DFT results

Calculations on H at a vacancy trap on the Si sublattice of orthorhombic TiSi₂ (titanium disilicide) (Fddd) (H with 1 Si and 2 Ti neighbors) with DFT (r2SCAN) (remark: rough, from a coarse k-mesh) yield an Ω_rel of 0.4 Å³. With DD-r²SCAN, we obtain for substitutional Y in cubic C (carbon) (Fd3̄m) (ground-state structure at each charge state q) a charge-state -1 relaxation volume, Fermi level pinned to the valence band edge of 17.4 Å³, a relaxation volume (charge state -1, electron reservoir at the CBM) of 16.6 Å³, a sensitivity of the defect formation energy to biaxial tensile strain in the (001) plane, charge state -1, electron chemical potential at the VBM of -912 meV/% and a strain coefficient of the formation energy for uniaxial stress along [110], tension positive, charge state q = -1, EF = VBM of -451 meV/%. With DFT (r2SCAN), we obtain for a missing Mo atom in monoclinic Al₈Mo₃ (C2/m) (site with mult. 2, site symm. 2/m, unit cell with beta = 101°) a relaxation volume V_rel calculated with a supercell of 99 lattice sites of -1.6 Å³. Calculations on substitutional Ru on the Ga site in CuAu-I ordered In₀.₅Ga₀.₅As (chemically ordered alloy, most stable configuration at every charge state) with DD-r²SCAN (remark: not checked against measurements) yield a charge-state +1 relaxation volume, Fermi level pinned to the valence band edge of -2.9 Å³, a relaxation volume (charge state +1, electron reservoir at the CBM) of 13.0 Å³, a sensitivity of the defect formation energy to biaxial tensile strain in the (001) plane, charge state +1, electron chemical potential at the VBM of -17 meV/% and a dE_f/dε under uniaxial stress ∥ [100] (tetragonal setting, tensile ε > 0, charge state +1, EF = E_VBM) of -8 meV/%. With DFT (PBEsol), we obtain for an interstitial Ni atom in A-type lanthanum sesquioxide (in the lowest-energy configuration along its migration path) (remark: not checked against measurements) a relaxation volume in charge state 0 of 19.5 Å³. With hybrid DFT (HSE06), we obtain for F on C's site next to a vacancy of C in 4H-SiC (P63mc) (in its lowest form at each charge) (remark: not checked against measurements) a charge-state -1 relaxation volume, Fermi level pinned to the valence band edge of 3.6 Å³, a relaxation volume (charge state -1, electron reservoir at the CBM) of 3.2 Å³, a sensitivity of the defect formation energy to biaxial tensile strain in the (001) plane, charge state -1, electron chemical potential at the VBM of -60 meV/%, a strain derivative of the defect formation energy for uniaxial stress along [100] (tensile strain positive), charge state -1, EF at the VBM, minimum over defect orientations of -102 meV/% and a max. dE_f/dε over orientations (uniaxial stress ∥ [100], tensile ε > 0, q = -1, EF = E_VBM) of 26 meV/%. Calculations on the complex formed by a missing O atom and substitutional N on the O site in ferroelectric orthorhombic hafnium(IV) oxide (ground-state structure at each charge state q) with DFT (r2SCAN) (remark: not checked against measurements) yield a relaxation volume in charge state 0 of 0.6 Å³. With DD-r²SCAN, we obtain for a vacancy of O in rhombohedral LaAlO3 (R-3c) (in its lowest form at each charge) (remark: rough, as the host's stress is far from linear; not checked against measurements) a relaxation volume in charge state 0 of -1.2 Å³, a dE_f/dε for biaxial strain in the (001) plane, tension positive, q = 0 of 38 meV/%, a lowest slope of formation energy vs. tensile strain among defect orientations, uniaxial stress along [100], charge 0 of -31 meV/% and a strain derivative of the defect formation energy for uniaxial stress along [100] (tensile strain positive), charge state 0, maximum over defect orientations of 29 meV/%. With DFT (PBEsol), we obtain for an interstitial Ga atom in AlN (aluminium nitride) (in the lowest-energy configuration along its migration path) (remark: a rival form or path lies close; not checked against measurements) a charge-state +3 relaxation volume, Fermi level pinned to the valence band edge of 11.9 Å³ and a relaxation volume (charge state +3, electron reservoir at the CBM) of 31.7 Å³. With hybrid DFT (HSE06), we obtain for an yttrium–oxygen divacancy in cubic yttrium sesquioxide (Ia3̄) (ground-state structure at each charge state q) (remark: not checked against measurements) a charge-state -2 relaxation volume, Fermi level pinned to the valence band edge of 10.3 Å³ and a relaxation volume (charge state -2, electron reservoir at the CBM) of 1.0 Å³. With HSEsol, we obtain for substitutional Y in Si (elemental silicon) (ground-state structure at each charge state q) a relaxation volume in charge state 0 of 8.9 Å³, a lower bound over defect orientations of the formation energy change per unit tensile biaxial strain in the (001) plane, defect charge 0 of -114 meV/%, a biaxial strain coefficient of the defect formation energy ((001) plane, tensile positive), highest value over all orientations, charge state 0 of -46 meV/%, a lowest slope of formation energy vs. tensile strain among defect orientations, uniaxial stress along [110], charge 0 of -77 meV/% and a strain derivative of the defect formation energy for uniaxial stress along [110] (tensile strain positive), charge state 0, maximum over defect orientations of -17 meV/%. With DFT (r2SCAN), we obtain for substitutional Pt on the Ga site in GaN (gallium mononitride) (ground-state structure at each charge state q) (remark: not checked against measurements) a charge-state -1 relaxation volume, Fermi level pinned to the valence band edge of 6.5 Å³, a relaxation volume (charge state -1, electron reservoir at the CBM) of 0.7 Å³, a sensitivity of the defect formation energy to biaxial tensile strain in the (001) plane, charge state -1, electron chemical potential at the VBM of -11 meV/% and a strain coefficient of the formation energy for uniaxial stress along [100], tension positive, charge state q = -1, EF = VBM of -4 meV/%. Calculations on an Al antisite on the Nb site in tetragonal Al₃Nb (niobium trialuminide) (I4/mmm) (D0_22 structure) with DFT (r2SCAN) yield a relaxation volume V_rel calculated with a supercell of 256 lattice sites of 2.6 Å³, a shortest defect–Al distance of 2.75 Å and a Bader charge of the Al defect atom of 0.11 e. With DFT (PBEsol), we obtain for substitutional Ru on the Ti site in TiN (titanium(III) nitride) (remark: not checked against measurements) an Ω_rel of 0.6 Å³, a strain derivative of the formation energy under tensile biaxial strain in the (001) plane of -17 meV/% and a strain coefficient of the formation energy for uniaxial stress along [100], tension positive of -7 meV/%. With DFT (r2SCAN), we obtain for the complex formed by substitutional O on the N site and substitutional B on the Si site in β-trisilicon tetranitride (ground-state structure at each charge state q) (remark: not checked against measurements) a relaxation volume in charge state 0 of -4.4 Å³, a dE_f/dε for biaxial strain in the (001) plane, tension positive, q = 0 of 17 meV/%, a lowest slope of formation energy vs. tensile strain among defect orientations, uniaxial stress along [100], charge 0 of -45 meV/% and a strain derivative of the defect formation energy for uniaxial stress along [100] (tensile strain positive), charge state 0, maximum over defect orientations of 77 meV/%. Calculations on Mg on Al's site next to interstitial H in alpha-Al2O3 (R-3c) (in its lowest form at each charge) with DFT (r2SCAN) (remark: the pair may not be bound; not checked against measurements) yield a charge-state -2 relaxation volume, Fermi level pinned to the valence band edge of 10.5 Å³, a relaxation volume (charge state -2, electron reservoir at the CBM) of -5.4 Å³, a sensitivity of the defect formation energy to biaxial tensile strain in the (001) plane, charge state -2, electron chemical potential at the VBM of -575 meV/%, a strain derivative of the defect formation energy for uniaxial stress along [100] (tensile strain positive), charge state -2, EF at the VBM, minimum over defect orientations of -227 meV/% and a max. dE_f/dε over orientations (uniaxial stress ∥ [100], tensile ε > 0, q = -2, EF = E_VBM) of -187 meV/%. Calculations on an interstitial B atom in monoclinic ordered Hf₀.₅Zr₀.₅O₂ (Pc) (ordered alloy, at the energy minimum of the migration path) with hybrid DFT (HSE06) (remark: a rival form or path lies close; not checked against measurements) yield a charge-state -1 relaxation volume, Fermi level pinned to the valence band edge of 6.9 Å³ and a relaxation volume (charge state -1, electron reservoir at the CBM) of 5.2 Å³. With DD-r²SCAN, we obtain for substitutional Ir on the Ga site in monoclinic InGaZnO₄ (indium gallium zinc oxide) (P2/m) (ordered-cation model, ground-state structure for each q) (remark: not checked against measurements) a relaxation volume in charge state 0 of 6.0 Å³. With DFT (r2SCAN), we obtain for substitutional Tc on the Si site in quartz (silicon(IV) oxide) (P3₂21) (ground-state structure at each charge state q) (remark: not checked against measurements) a charge-state -1 relaxation volume, Fermi level pinned to the valence band edge of 30.3 Å³ and a relaxation volume (charge state -1, electron reservoir at the CBM) of 15.4 Å³. With RPBE, we obtain for substitutional Ti on the Al site in B2 nickel monoaluminide (remark: not checked against measurements) an Ω_rel of 3.5 Å³, a strain derivative of the formation energy under tensile biaxial strain in the (001) plane of -22 meV/% and a strain coefficient of the formation energy for uniaxial stress along [100], tension positive of -7 meV/%. With DFT (r2SCAN), we obtain for substitutional Hg on the In site in bixbyite diindium trioxide (ground-state structure at each charge state q) (remark: not checked against measurements) a relaxation volume in charge state 0 of 4.6 Å³. With hybrid DFT (HSE06), we obtain for the complex formed by an interstitial H atom and an interstitial H atom in GaSb (gallium(III) antimonide) (ground-state structure at each charge state q) (remark: not checked against measurements) a relaxation volume in charge state 0 of 6.7 Å³, a dE_f/dε for biaxial strain in the (001) plane, tension positive, q = 0 of -26 meV/% and a strain coefficient of the formation energy for uniaxial stress along [110], tension positive, charge state q = 0 of -13 meV/%. With DFT (r2SCAN), we obtain for substitutional Rh on the Al site in cubic Al₃Sc (scandium trialuminide) (Pm3̄m) a relaxation volume V_rel calculated with a supercell of 216 lattice sites of -3.1 Å³, a shortest defect–Al distance of 2.76 Å and a Bader charge of the Rh defect atom of -2.33 e. Calculations on substitutional Al on the Ti site in anatase titanium(IV) oxide (ground-state structure at each charge state q) with DD-r²SCAN (remark: not checked against measurements) yield a charge-state -1 relaxation volume, Fermi level pinned to the valence band edge of -3.8 Å³, a relaxation volume (charge state -1, electron reservoir at the CBM) of -3.6 Å³, a sensitivity of the defect formation energy to biaxial tensile strain in the (001) plane, charge state -1, electron chemical potential at the VBM of -8 meV/% and a strain coefficient of the formation energy for uniaxial stress along [100], tension positive, charge state q = -1, EF = VBM of -3 meV/%.